Simulation summary

formula; space group; system; method; remark; result
H_Mo defect 4.6 Å below the Mo(100) surface; -; H sits at the side of the vacancy, whose formation is included; rev-vdW-DF2; -; "signed vertical distance of H above the clean slab's top atoms -4.53 Å; H displacement from the ideal lattice site 1.24 Å; distance from the hydrogen atom to its nearest molybdenum neighbor 1.91 Å; QTAIM charge of H -0.36 e; max. host atom displacement 0.07 Å"
non-crystalline In–Ga–Zn oxide with [In]:[Ga]:[Zn] = 3:2:1; -; "In atom (bonded to 4 O and 1 H; to 5 O without the defect; 1.99 Å from the defect) at interstitial H (charge -1; as H on metal; nearest metals Zn at 1.7 Å, In at 2.0 Å, Ga at 3.0 Å, In at 3.3 Å and Zn at 3.4 Å)"; r²SCAN; "such values missed their lab check, which had only other elements; a learned potential made the glass; usually not the lowest form at this charge; includes a lasting rearrangement of the glass"; "¹¹⁵In NMR quadrupolar coupling parameter C_Q 217 MHz; quadrupolar asymmetry parameter ηQ 0.36"
dangling bond on a Ge atom back-bonded to two Ge and one Si, near the interface between SiO2 and unstrained Si0.25Ge0.75(001); -; 0.5 Å into the Si0.25Ge0.75 from interface 2, total charge 0, reaction: Ge• + HF → Ge-F + H; r²SCAN; "one path at one site in one model; a route with other bond changes is lower; not checked against measurements"; apparent activation energy relative to the separated neutral dangling bond and gas-phase HF 1.58 eV
amorphous In-Ga-Zn oxide (In:Ga:Zn = 2:1:2); -; "O atom (bonded to 1 In and 2 Ga; 3.97 Å from the defect) at interstitial H (charge -1; as H on metal; nearest metals In at 1.8 Å, In at 2.0 Å, Zn at 2.4 Å, Zn at 2.7 Å and In at 3.2 Å)"; LAK on r²SCAN geometries; "such values missed their lab check; a learned potential made the glass; usually not the lowest form at this charge"; oxygen-17 quadrupolar coupling C_Q 4.70 MHz
Si nitride Si-N scission by H3PO4 (SiF3-NHSiH3 cluster, aqueous phase); -; 6 further explicit waters, etchant at 1 mol/L, associative path; ωB97M-V/SMD//B3LYP-D4; this method missed its lab check; "ΔE_elec of the reactant complex vs. separated reactants -27.8 kJ mol⁻¹; electronic energy of the first transition state (Si-O bond formation) relative to the separated reactants -27.3 kJ mol⁻¹; Eel(INT1, adduct) − Eel(separated reactants) -67.7 kJ mol⁻¹; relative electronic energy of TS2 (H transfer, separated reactants as zero) -45.1 kJ mol⁻¹; INT2 (adduct) electronic energy relative to infinitely separated reactants -77.0 kJ mol⁻¹; electronic energy of TS3 (Si–O bond formation) relative to separated reactants -62.1 kJ mol⁻¹"
non-crystalline In–Ga–Zn oxide with [In]:[Ga]:[Zn] = 3:1:1; -; In atom (bonded to 6 O at 2.12 to 2.29 Å), defect-free, quenched sample 5; LAK on r²SCAN geometries; "such values missed their lab check, which had only other elements; a learned potential made the glass"; ¹¹⁵In NMR quadrupolar coupling parameter C_Q -131 MHz
amorphous In-Zn oxide (In:Zn = 1:3); -; "O atom (neighbours Zn at 1.91 Å (which has 3 O), Zn at 1.98 Å (4 O), Zn at 2.10 Å (4 O), In at 2.36 Å (5 O); 2.61 Å from the defect) at an O vacancy (charge 0; the missing O was bonded to 2 In and 2 Zn; nearest metals Zn at 1.8 Å, In at 2.2 Å, In at 2.2 Å, Zn at 2.4 Å and Zn at 3.1 Å)"; r²SCAN; "not checked against measurements; a learned potential made the glass; it may ionize in a larger cell; with the core hole its sign may differ"; "initial-state O 1s core-level binding energy shift relative to the O average in the defect-free film 0.71 eV; initial-state contribution to the O 1s binding energy shift, referenced to the same atom with no defect present 0.52 eV"
cristobalite-like GeSe2; I-42d; interstitial K, with the pure elements as reservoirs; rev-vdW-DF2 with HSE06 band edges; "a lower state may be missing; not checked against measurements"; "formation energy ΔEf with the Fermi level at the center of the bandgap -0.82 eV; q minimizing the formation energy E_f(q) at EF = Eg/2 above the VBM 1 e"